First-principles data

DFT-r2SCAN predicts that GaBr<sub>2</sub> (#164) (remark: doubtful: it includes the strain energy of another functional's geometry) has a structural energy difference relative to the Cm form of 233.0 meV atom⁻¹.
MACE-MPA-0 (machine-learned potential) predicts that K<sub>2</sub>TaNbO<sub>6</sub> (#123) has a structural energy difference relative to the Cm form of 4.25 meV atom⁻¹.
EAM (force field) predicts that B2 CuZr (remark: doubtful) has a structural energy difference relative to the Cm form of -90.05 meV atom⁻¹.